Calculated properties

## a-SiO₂ (4.1 Si-CH₃/nm²), reacted acetylacetone (enol) (turned into C6H11O2 (with CH3 from the slab, on Si)), coverage 0.69 × 10¹⁴ cm⁻²
r2SCAN on r2SCAN+rVV10 geometries results
remark: one small patch, and a learned potential made the glass; other products may be lower
change in vacuum level on adsorption (after minus before): 0.31 eV

## two-atom system of uncharged Ar and Ca in free space, lowest-energy state found, classical scattering from the repulsive branch, as a function of c.m. collision energy
scalar-relativistic MP2 results
remark: not checked against measurements
transport cross section at 100 eV: 3.76 Å²
transport cross section at 300 eV: 2.06 Å²
transport cross section at 1000 eV: 0.933 Å²
transport cross section at 3000 eV: 0.405 Å²

## gaseous HfCl3(OEt)⁺, doublet, cation of: trichloro(ethoxo)hafnium
ωB97X-D3(BJ) results
ZPE: 1.894 eV

## C-type Y₂O₃, Al substitutional on Y next to a Si substitutional on Y, charge -1, C1 symmetry, local vibrational mode: the 2nd highest of 5 found about its light atoms
r2SCAN results
remark: the structure may be metastable in r2SCAN
fractional contribution to the kinetic energy of the mode from one oxygen atom located 1.79 Å from the defect aluminum: 0.34
fractional contribution to the kinetic energy of the mode from one oxygen atom located 1.73 Å from the defect silicon: 0.28
mode kinetic energy fraction on the defect Al: 0.14
mode kinetic energy fraction on the defect Si: 0.10

## amorphous InGaZnO_x (In/Ga/Zn molar ratio 4/2/3), O atom (bonded to 2 In and 1 Ga; 3.23 Å from the defect) at an O vacancy holding two H (charge 0; as two H on metals; the missing O was bonded to 4 In; nearest metals In at 2.1 Å, In at 2.2 Å, In at 2.6 Å, In at 2.6 Å and In at 3.3 Å)
HSE06 on r2SCAN geometries results
remark: such values missed their lab check; a learned potential made the glass
C_Q (e²qQ/h) of ¹⁷O: 5.61 MHz

## amorphous InGaZnO4 of low density (5.24 g/cm³), Ga atom (with a share of the trapped electrons; neighbours O at 1.88, 1.91 and 1.93 Å; nearest metal Ga at 2.67 Å; 1.6 Å from the defect) at an O vacancy (charge 0; the missing O was bonded to 2 Ga and 1 Zn; nearest metals Ga at 1.6 Å, Ga at 1.7 Å, Zn at 2.6 Å, Ga at 3.3 Å and Zn at 3.5 Å)
HSE06 ΔSCF on r2SCAN geometries results
remark: not checked against measurements; a learned potential made the glass
Ga 2p core-level binding energy shift relative to the Ga average in the defect-free film: -0.02 eV

## an isolated pair of neutral Co and Kr atoms, lowest electronic state found, spin-unrestricted
scalar-relativistic r2SCAN results
net number of unpaired spins at a separation of 2.2 Å: 3
net number of unpaired spins at a separation of 2.4 Å: 3
net number of unpaired spins at a separation of 2.6 Å: 3
net number of unpaired spins at a separation of 2.8 Å: 3

## Si(100)-(2×1):H with one H per dimer atom, reaction PH3 → PH2* + H* (opening one of the surface's Si-Si bonds), 1.18 nm² supercell, gas pressure 10 Pa
transition-state theory on optB88-vdW//r2SCAN+rVV10 results
remark: r2SCAN+rVV10 missed its lab check on sticking probabilities; the product can fall back, so it assumes a further step that takes 1 s
log10 of the net turnover frequency in s⁻¹ at 150 °C, neglecting competing reactions: -13.7
log10 of the net turnover frequency in s⁻¹ at 250 °C, neglecting competing reactions: -10.9
log10 of the net turnover frequency in s⁻¹ at 350 °C, neglecting competing reactions: -9.0
log10 of the net turnover frequency in s⁻¹ at 450 °C, neglecting competing reactions: -8.6

## reaction Mo((CH3)3CN)* + O* → Mo(CH3C(CH2)(CH3)N)* + OH* on Mo(321)
r2SCAN+rVV10//rev-vdW-DF2 results
remark: the same calculation in rev-vdW-DF2 missed its lab check
E_act vs. separately adsorbed reactants: 1.72 eV

## YAG (Y₃Al₅O₁₂), Cu interstitial
DD-RSH-CAM results
nearest-neighbour Cu–O distance, charge state +3: 1.84 Å
nearest-neighbour Cu–O distance, charge state +2: 1.82 Å
nearest-neighbour Cu–O distance, charge state +1: 1.78 Å
nearest-neighbour Cu–O distance, charge state -1: 2.01 Å

## Si₂N₂O (Cmc2₁), O vacancy next to a H interstitial, charge -2, spin 1/2, about C1 symmetry, nucleus: Si with 3 N at 1.79 to 1.83 Å and 1 Si at 2.29 Å, 2.29 Å from the atom with the most spin
r2SCAN on HSE06 geometries results
Voronoi atomic spin population ρ: 0.221 electrons

## thermal ALD of CoSi2 on Si-terminated CoSi2(111) from Co(tmeda)Cl2, then SiCl4, then H2, doses: 10 Pa for 2 s then 100 Pa for 10 s then 100 Pa for 10 s, with 5 s purges, tmeda: tetramethylethylenediamine
a mean-field microkinetic model on rev-vdW-DF2 (worse than guessing on published processes) results
remark: this model missed its lab check; growth from the precursor alone may be false; the precursor already loosens a ligand as it lands; the model has no sink for the precursor's carbon, so any that stays limits growth; some by-products' volatility is assumed; saturation is unsure, as dense layers rebuild the surface; no growth of CoSi2; that may be false, as this functional puts deposition too far uphill; not yet steady
net Co deposition per ALD cycle at 100 °C: 0.0083 atoms/nm²
net Si deposition per ALD cycle at 100 °C: 0.00 atoms/nm²

## Ir(111), with a quarter layer of O in fcc hollows (2×2), surface O atom (bonded to Ir, and to C of the adsorbate; 0.8 Å above the adsorbate-free surface's top heavy atom) beside intact adsorbed hexafluorobutadiene, coverage 0.98 per nm²
PBEsol ΔSCF on r2SCAN+rVV10 geometries results
remark: its lab check passed, but had no case like this; at best metastable, as a reacted form is lower; a bond of the surface opens
O 1s BE (vs. E_F, one-point calibration to experiment): 530.75 eV

## β-Si₃N₄, As substitutional on N, 3-fold Si-coordinated N site, mean distance 1.74 Å, total magnetic moment 0 μB for q = 0 and 1 μB for q = -1
HISS results
remark: one charge is never the lowest (negative U); such values missed their lab check
vertical optical ionization energy, electron to the conduction band, initial charge state -1: 2.79 eV
vertical transition energy for radiative hole capture, initial charge state -1: 3.84 eV

## pristine Ru(0001), reaction SiH2(NEt2)2 → SiH(NEt2)2* + H* (SiH2(NEt2)2 = bis(diethylamino)silane), 1.57 nm² of surface per supercell
optB88-vdW//r2SCAN+rVV10 results
remark: not checked against measurements
reaction energy to the adsorbed products, relative to the separated reactants: -3.69 eV

## D022 TaGa₃, after r2SCAN structural relaxation
HSE06 results
average Fermi velocity: 6.24 ×10⁵ m/s